DFT results

When a nearest-neighbor Al_Ga–Fᵢ pair in wurtzite GaN in P6₃mc, no. 186 (charge -1, atom: F with 1 Al at 1.81 Å, 2 Ga at 2.00 to 2.01 Å and 3 N at 2.27 to 2.34 Å, part of the defect) is calculated with DFT-r2SCAN, the QTAIM atomic charge of F in the ground state is -0.89 e.
We ran DFT-r2SCAN on an additional F atom in a-Ti₃₅Si₂₂N₄₃ (in one cell, at the most stable site, with nearby atoms Ti 2.02, Ti 2.02, N 2.59 Å away) (remark: a learned potential made the glass) and found that its AIM charge of F is -0.79 e, its partial atomic volume Ω_F (rough estimate) is 4.3 Å^3, its change in the cell's magnetic moment on adding F is -2.04 μB and its displacement of the most displaced host atom (N) is 0.35 Å.
When an additional F atom in a-MoN (in one cell, at the most stable site, with nearby atoms Mo 2.14, Mo 2.16, N 2.53 Å away) is calculated with DFT-r2SCAN (remark: a learned potential made the glass), the AIM charge of F is -0.77 e, the partial atomic volume Ω_F (rough estimate) is 2.8 Å^3 and the displacement of the most displaced host atom (N) is 0.65 Å.
When a nearest-neighbor Mg_Zn–Fᵢ pair in ZnGaInO₄ in P2/m, no. 10 (Ga and Zn ordered in rows, charge -1, atom: F with 1 Mg at 1.91 Å, 1 Ga at 1.95 Å, 1 Zn at 2.01 Å and 6 O at 2.32 to 2.48 Å, part of the defect) is calculated with DFT-r2SCAN, the QTAIM atomic charge of F in the ground state is -0.81 e.
When an F atom (bonded to Si, and to Al of the surface) of intact adsorbed SiMe3F on bare NiAl (110) substrate (surface coverage 1.08 nm⁻²) is calculated with r2SCAN on r2SCAN+rVV10 geometries, the Q_Bader of F (ground state) is -0.94 e.
When an F atom (bonded to Mo, and to 2 Mo of the surface; one of 2 alike) of intact adsorbed MoF6 on Mo(110)-(2×1) with 0.5 ML of O in threefold hollow sites (surface coverage 0.89 nm⁻²) is calculated with r2SCAN on r2SCAN+rVV10 geometries (remark: partly dissociated, with a bond stretched by over 18%; at best metastable, as a reacted form is lower; a bond of the surface opens), the Q_Bader of F (ground state) is -0.74 e, the QTAIM charge of F in the presence of the core hole, including the hole's charge is -0.07 e, the Bader electrons gained by the adsorbate upon core-hole creation (overestimates the charge transfer) is 0.48 and the difference between the highest and lowest initial-state F 1s shifts of like atoms is 0.26 eV.
We ran r2SCAN on r2SCAN+rVV10 geometries on an F atom (in HF, which has no bond to the surface; bonded to H; donating an H bond to O) of reacted F2 (split into HF (with H from the slab, with no bond to the surface) and F (on N)) on (0001) face of beta-Si₃N₄ bearing 6.0 OH and 6.0 NH species per square nanometre (surface coverage 0.67 nm⁻²) (remark: the surface is metastable, as it has a lower form; other products may be lower) and found that its Q_Bader of F (ground state) is -0.81 e, its QTAIM charge of F in the presence of the core hole, including the hole's charge is -0.02 e and its Bader electrons gained by the adsorbate upon core-hole creation (overestimates the charge transfer) is 0.18.
When an F atom (bonded to Mo, and to Ta of the surface; one of 4 alike) of intact adsorbed MoF6 on distorted form of the adsorbate-free c-TaN(100) surface (surface coverage 0.65 nm⁻²) is calculated with r2SCAN on r2SCAN+rVV10 geometries (remark: the thin slab distorts; the surface is metastable, as it has a lower form; at best metastable, as a reacted form is lower), the Q_Bader of F (ground state) is -0.67 e, the QTAIM charge of F in the presence of the core hole, including the hole's charge is -0.02 e and the Bader electrons gained by the adsorbate upon core-hole creation (overestimates the charge transfer) is 0.55.
We ran DFT-r2SCAN on a nearest-neighbor F_O–v_O pair in alpha-Al₂O₃ (charge -1, atom: F with 3 Al at 1.73 to 2.14 Å, part of the defect) (remark: leaves out electrons in basins with no nucleus) and found that its QTAIM atomic charge of F in the ground state is -0.96 e.
When F on O's site next to a vacancy of Zr in HfZrO4 in Pc (polar orthorhombic phase, Hf and Zr in alternate (001) planes, charge -1, on the O site with 2 Hf at 2.04 to 2.13 Å and 1 Zr at 2.17 Å, atom: F with 2 Hf at 2.06 to 2.13 Å and 3 O at 2.61 to 2.66 Å, part of the defect) is calculated with DFT-r2SCAN, the QTAIM atomic charge of F in the ground state is -0.76 e.
We ran DFT-r2SCAN on a nearest-neighbor Cl_O–Fᵢ pair in m-ZrO₂ (charge +2, on the O site with 3 Zr at 2.05 to 2.16 Å, atom: F with 3 Zr at 2.21 to 2.38 Å, 5 O at 2.42 to 2.66 Å and 1 Cl at 2.53 Å, part of the defect) and found that its QTAIM atomic charge of F in the ground state is -0.81 e.
We ran r2SCAN on r2SCAN+rVV10 geometries on a surface F atom (bonded to 2 Hf; 1.1 Å below the adsorbate-free surface's top heavy atom; one of 2 alike) beside intact adsorbed aniline on fluorinated (1̄11) facet of m-HfO₂ (θ_F = 18.3 nm⁻²) (surface coverage 0.76 nm⁻²) (remark: the surface is metastable, as it has a lower form; a bond of the surface opens) and found that its Q_Bader of F (ground state) is -0.73 e, its QTAIM charge of F in the presence of the core hole, including the hole's charge is -0.01 e and its difference between the highest and lowest initial-state F 1s shifts of like atoms is 0.46 eV.